| Formula | Space group | Case | Functional | Remark | γ_surf [J/m²] |
|---|---|---|---|---|---|
| Co2PtCu2 | Immm | (110) surface, 4.2 Å film | MACE-MPA-0 (machine-learned potential) | - | 1.58 |
| orthorhombic Rh₂B (rhodium boride) | Pnma | (010) slab, 3.8 Å film | vdW-DF-cx | doubtful: it includes the strain energy of another functional's geometry | 2.37 |
| (110) tetragonal Mo-Pt-Cu compound MoPt₅Cu₄ surface | P4/mmm | 3.9 Å film | DFT-HSE06 | doubtful: it includes the strain energy of another functional's geometry | 2.06 |
| (100) monoclinic Nb-Pt-Ni compound NbPt₆Ni₂ surface | C2/m | 11.0 Å film | HSE12s | doubtful: it includes the strain energy of another functional's geometry | 1.76 |
| (100) monoclinic Sc-Au-Ag compound ScAu₈Ag₂ surface | C2/m | 7.1 Å film | PET-MAD-S 1.6 (machine-learned potential) | - | 1.02 |
| orthorhombic Mg₂ZnO₃ (magnesium zinc oxide) | Cmc2₁ | (110) slab, 9.8 Å film | PBEsol+D3(BJ) | doubtful: it includes the strain energy of another functional's geometry | 1.57 |
| (010) triclinic Ba-Sr-Ca compound Ba₂Sr₂Ca₃ surface | P-1 | 17.0 Å film | DFT-HSE06 | doubtful: it includes the strain energy of another functional's geometry | 0.41 |
| Au2AgCuIn | R3m | (11-20) surface, 8.9 Å film | optPBE-vdW | doubtful: it includes the strain energy of another functional's geometry | 0.63 |
| (100) tetragonal HfGeO₄ surface | P4/nbm | 12.7 Å film | DFT (LDA) | doubtful: it includes the strain energy of another functional's geometry | 1.45 |
| (010) monoclinic Sc₆Te₂Se surface | C2/m | 5.7 Å film | DFT-r2SCAN | - | 1.13 |
| (110) tetragonal Ti-Mo compound TiMo₂ surface | I4/mmm | 6.6 Å film | MACE-MPA-0 (machine-learned potential) | - | 2.57 |
| (101) tetragonal V-Mn-Ga compound VMn₅Ga₄ surface | P4/mmm | 11.1 Å film | PET-OMat-S (machine-learned potential) | - | 1.75 |
| trigonal U₂N₃ (uranium nitride) | P-3m1 | (0001) slab, 5.7 Å film | PBEsol+SOC | - | 1.31 |
| ZrMoGe | Pnma | (010) surface, 5.3 Å film | HISS | doubtful: it includes the strain energy of another functional's geometry | 2.70 |
| rhombohedral PbSnSe₂ (lead tin selenide) | R-3m | (11-20) slab, 6.4 Å film | optB88-vdW | doubtful: it includes the strain energy of another functional's geometry | 0.65 |
| (110) tetragonal Ba-Pd-Cu-Ga compound BaPdCuGa₂ surface | P4/nmm | 10.9 Å film | PET-OMat-S (machine-learned potential) | - | 0.65 |
| SnSi4C | Imm2 | (100) surface, 7.1 Å film | DFT-PBEsol | - | 1.01 |
| In3Se | R-3m | (11-20) surface, 9.8 Å film | DFT (LDA) | doubtful: it includes the strain energy of another functional's geometry | 0.49 |
| (110) cubic Mg-Ag-Sn compound MgAgSn surface | F-43m | 9.1 Å film | DFT (LDA) | doubtful: it includes the strain energy of another functional's geometry | 0.95 |
| (110) monoclinic Hf-Au compound HfAu₅ surface | C2/m | 14.4 Å film | DFT-PBEsol | - | 1.49 |
| orthorhombic HgP₂ (mercury phosphide) | Pna2₁ | (100) slab, 9.8 Å film | DFT-HSE06 | - | 0.34 |
| (001) tetragonal ordered Cs₀.₂Rb₀.₈Br surface | I4/mmm | 17.3 Å film | DFT-PBEsol | - | 0.11 |
| (100) zircon-type BiVO₄ surface | - | 11.0 Å film | PET-OMat-S+D3(BJ) (machine-learned potential) | - | 0.53 |
| (110) monoclinic Ta-W-Mo compound Ta₃WMo surface | C2/m | 8.6 Å film | SevenNet-0 (machine-learned potential) | - | 2.99 |
| (100) tetragonal Ta-Mo-Ga compound Ta₂MoGa₂ surface | P4/mbm | 6.7 Å film | DFT-r2SCAN | - | 2.69 |
| (010) orthorhombic Ca-Y-Rh-Ga compound CaYRhGa surface | Amm2 | 4.0 Å film | BEEF-vdW | doubtful: it includes the strain energy of another functional's geometry | 0.93 |
| Cu2STe | I-42d | (110) surface, 7.7 Å film | r2SCAN+D4 | doubtful: it includes the strain energy of another functional's geometry | 0.58 |
| (100) tetragonal Co-Ni-Cu compound Co₃NiCu₃ surface | I4mm | 3.7 Å film | EAM (force field) | - | 2.04 |
| (110) tetragonal Mn-Co-Ni compound Mn₃Co₅Ni₂ surface | P4/mmm | 3.4 Å film | MEAM (force field) | not the ground state | 1.82 |
| (100) MnP-type RhAs surface | - | 8.4 Å film | DFT-HSE06 | doubtful: it includes the strain energy of another functional's geometry | 1.68 |
| orthorhombic WTiO₄ (tungsten titanium oxide) | P2₁2₁2 | (100) slab, 9.3 Å film | SOGGA | doubtful: it includes the strain energy of another functional's geometry | 1.31 |
| YZn2Ga2 | P4/nmm | (100) surface, 8.1 Å film | SevenNet-0 (machine-learned potential) | - | 0.88 |